Mo3Y2O12 (Pba2, No. 32); DFT (r2SCAN); mean electron mass 2.70 electron masses